Stillinger-Weber (force field) gives rhombohedral ordered Zn0.5Hg0.5S0.5Se0.5 in R3m (+1% isotropic strain within the (0001) plane) a volume of 24.3 Å³ per atom.
rSCAN predicts that Hf2TiO6 in Immm (remark: doubtful) has a harmonic mean of the directional hole effective masses of 0.665 mₑ.